DFT results

r²SCAN+rVV10 gives Pca2₁ HfO2 with 6.25% Ti on the cation sites ((001) film at -1% biaxial strain, one quasi-random Hf30Ti2O64 cell) a mean qB(Ti) of 2.36 e, a mean qB(Hf) of 2.73 e and a mean qB(O) of -1.35 e. r²SCAN+rVV10 predicts that Pca2₁ ZrO2 with 6.25% Ti on the cation sites ((001) film at +3% biaxial strain, one quasi-random Zr30Ti2O64 cell) has a mean qB(Ti) of 2.35 e, a mean qB(Zr) of 2.69 e and a mean qB(O) of -1.33 e. r²SCAN+rVV10 predicts that Pca2₁ Hf0.5Zr0.5O2 with 6.25% Ti on the cation sites (clamped to the polar phase's (001) plane at -1% biaxial strain, in its own lowest orientation, one quasi-random Hf15Zr15Ti2O64 cell) has a mean qB(Ti) of 2.36 e, a mean qB(Hf) of 2.73 e, a mean qB(Zr) of 2.69 e and a mean qB(O) of -1.34 e. r²SCAN+rVV10 predicts that Pca2₁ ZrO2 with 3.12% Ti on the cation sites (stress-free, one quasi-random Zr31TiO64 cell) has a mean qB(Ti) of 2.36 e, a mean qB(Zr) of 2.69 e and a mean qB(O) of -1.34 e. r²SCAN+rVV10 predicts that tetragonal ZrO2:Ti (P42/nmc, Ti at 12.5% of cations) (clamped to the polar phase's (001) plane at -2% biaxial strain, in its own lowest orientation, one quasi-random Zr28Ti4O64 cell) has a mean qB(Ti) of 2.34 e, a mean qB(Zr) of 2.69 e and a mean qB(O) of -1.33 e. r²SCAN+rVV10 gives Pca2₁ HfO2 with 12.5% Ti on the cation sites ((111) film at 0% biaxial strain, one quasi-random Hf28Ti4O64 cell) a mean qB(Ti) of 2.36 e, a mean qB(Hf) of 2.73 e and a mean qB(O) of -1.34 e. DFT-r2SCAN predicts that TiSi2 (Fddd) has an average Bader atomic charge, Ti of 1.23 e and an average Bader atomic charge, Si of -0.62 e.